DFT results

1. amorphous InGaZnO4, Zn atom (with a share of the trapped electrons; neighbours O at 2.02, 2.04 and 2.13 Å; nearest metal In at 2.61 Å; 1.7 Å from the defect) at an O vacancy holding one H (charge -1; as H on metal; the missing O was bonded to 3 In and 1 Zn; nearest metals Zn at 1.7 Å, In at 2.0 Å, In at 2.3 Å, In at 2.3 Å and Zn at 3.0 Å): HSE06 on r2SCAN geometries (remark: such values missed their lab check; a learned potential made the glass; it may ionize in a larger cell; metals trap two of the electrons, and in HSE06 such forms are almost never as stable as charge +1; the sign means little, as η is near 1) ⁶⁷Zn quadrupolar coupling constant C_Q -19.9 MHz, EFG tensor asymmetry 0.93
2. amorphous InGaZnO_x (In/Ga/Zn molar ratio 1/1/2), Zn atom (bonded to 4 O; 2.51 Å from the defect) at interstitial H (charge +1; as a hydroxyl; nearest metals Ga at 2.4 Å, Zn at 2.5 Å, Ga at 3.2 Å, In at 3.3 Å and In at 3.6 Å): r2SCAN (remark: such values missed their lab check; a learned potential made the glass) ⁶⁷Zn quadrupolar coupling constant C_Q -15.9 MHz, EFG tensor asymmetry 0.77
3. amorphous In-Ga-Zn oxide (In:Ga:Zn = 1:3:2), Zn atom (bonded to 4 O; to 5 O without the defect; 3.04 Å from the defect) at interstitial H (charge +1; as a hydroxyl; nearest metals Zn at 2.4 Å, Zn at 2.5 Å, In at 2.6 Å, Zn at 2.7 Å and Zn at 3.0 Å): r2SCAN (remark: such values missed their lab check; a learned potential made the glass) ⁶⁷Zn quadrupolar coupling constant C_Q -28.7 MHz, EFG tensor asymmetry 0.28
4. amorphous In-Ga-Zn oxide (In:Ga:Zn = 3:1:1), Zn atom (bonded to 3 O; to 4 O without the defect; 2.79 Å from the defect) at an O vacancy (charge +2; the missing O was bonded to 2 In and 2 Zn; nearest metals In at 2.2 Å, In at 2.3 Å, Zn at 2.4 Å, Zn at 2.8 Å and Zn at 3.0 Å): r2SCAN (remark: such values missed their lab check; a learned potential made the glass) ⁶⁷Zn quadrupolar coupling constant C_Q 49.7 MHz, EFG tensor asymmetry 0.48